Calculated properties

compound & space group & system & functional & remark & result \\
\hline
tetraindium tritelluride & Pnnm & biaxial ε∥ = -4.5%, (100) plane & DFT (r2SCAN) & - & longest center-to-vertex distance in the In coordination polyhedron 3.393 Å; relative change in the (100) interplanar spacing 2.958 % \\
In₂AgAsSe₂ & I4̄m2 & - & MS2 & - & theoretical band gap 0.00 eV \\
PbHgSSe & P2/m & at a pressure of 4.5 GPa & HLE17 & - & theoretical smallest valence-to-conduction band gap at the same k-point 0.485 eV \\
MnTiTe₄ & C2/m & - & DFT (LDA) & - & net magnetization 0.51 Bohr magnetons per atom \\
Sc₂AsSb & Fd3̄m & - & hybrid DFT (HSE06) & - & theoretical band gap 0.00 eV \\
Sn₂HfS₅Se & Cm & at a pressure of 1 GPa & TASK & doubtful & hole eff. mass (directional harmonic avg.) 0.764 m₀ \\
BiSbTe₃ & C2/m & - & hybrid DFT (HSE06) & - & density of states within about 0.2 eV of the Fermi energy 0.042 states/eV per atom \\
CuIrO₄ & Cmmm & - & revTPSS & doubtful: it includes the strain energy of another functional's geometry & E_form -0.50 eV/atom \\
NbMo3Se7Te & P3m1 & - & HSE06+D3(BJ) & doubtful: it includes the strain energy of another functional's geometry & E_form -0.72 eV/atom \\
BaGa4O7 & Pmn21 & +1% biaxial strain in the (001) plane & DFT (PBEsol) & - & hole eff. mass (directional harmonic avg.) 1.458 m₀; strain energy Es 0.472 meV atom⁻¹; average of the two in-plane principal stresses (tension taken as positive) 0.772 GPa \\
C3H3N7O3 & P-1 & - & optB86b-vdW & - & theoretical smallest valence-to-conduction band gap at the same k-point 3.075 eV \\
Ta₃Hf₂Mo₃C₈ & P2/m & - & DFT (PBEsol) & - & average nearest-neighbor distance at the 6-coordinate Mo site 2.197 Å \\